{"compound": "Ru2CuAl2Ga", "space_group": "I4/mmm, no. 139", "method": "PET-OMat-S (machine-learned potential)", "E_f [eV per atom]": -0.46}
{"compound": "K2LiCuPbO4", "space_group": "Cm, no. 8", "method": "LDA", "remark": "doubtful: it includes the strain energy of another functional's geometry", "E_f [eV per atom]": -1.49}
{"compound": "MnRh2Cd4", "space_group": "P4/mmm, no. 123", "method": "HSE06", "E_f [eV per atom]": -0.15}
{"compound": "IrCuAl2", "space_group": "Cmme, no. 67", "method": "PET-OMat-S (machine-learned potential)", "E_f [eV per atom]": -0.66}
{"compound": "AgSn", "space_group": "R-3m, no. 166", "method": "LDA", "E_f [eV per atom]": 0.10}
{"compound": "Cd2Zn3Se3Te2", "space_group": "R3m", "method": "PBEsol", "E_f [eV per atom]": -0.48}
{"compound": "InGa2Al4N7", "space_group": "R3m, no. 160", "method": "rSCAN", "remark": "doubtful: it includes the strain energy of another functional's geometry", "E_f [eV per atom]": -1.12}
{"compound": "CdGaBiSe", "space_group": "R3m, no. 160", "method": "HSE06", "remark": "doubtful: it includes the strain energy of another functional's geometry", "E_f [eV per atom]": -0.38}
{"compound": "Zr5Al2C3", "space_group": "R-3m, no. 166", "method": "PBEsol", "E_f [eV per atom]": -0.77}
{"compound": "Ga3BN2Sb2", "space_group": "Pm, no. 6", "method": "LDA", "remark": "doubtful: it includes the strain energy of another functional's geometry", "E_f [eV per atom]": -0.24}
{"compound": "CoNi2Ag3Al6", "space_group": "Pm, no. 6", "method": "r2SCAN+rVV10", "remark": "doubtful: it includes the strain energy of another functional's geometry", "E_f [eV per atom]": -0.27}
{"compound": "FePtP6", "space_group": "C2/m", "method": "PBEsol", "E_f [eV per atom]": -0.61}
{"compound": "ordered Zr0.8Ti0.2Mg", "space_group": "P4/mmm, no. 123", "method": "SevenNet-0 (machine-learned potential)", "E_f [eV per atom]": 0.15}
{"compound": "GeS", "space_group": "P21/m, no. 11", "method": "r2SCAN+rVV10", "E_f [eV per atom]": -0.29, "observed": "GeS (Pnma): formation enthalpy -69 kJ/mol (298 K)"}
{"compound": "C8H4Cr2Te8P2", "space_group": "Cmce, no. 64", "method": "HSE06", "remark": "doubtful: it includes the strain energy of another functional's geometry", "E_f [eV per atom]": 0.57}
{"compound": "BiAlO3", "space_group": "R-3c, no. 167", "method": "PBEsol", "E_f [eV per atom]": -2.19}